First-principles data

TaNb3Pd8 in C2/m
functional: DFT-r2SCAN
mean distance from Ta to its 12 nearest neighbours: 2.800 Å
mean distance from Nb to its 12 nearest neighbours: 2.802 Å

TaNb2Ru3Ni3Cu3 in P-1, no. 2
functional: DFT-r2SCAN
mean distance from Ta to its 12 nearest neighbours: 2.657 Å

TaTiCo4Al4 in Cmmm
functional: DFT-r2SCAN
mean distance from Ta to its 12 nearest neighbours: 2.841 Å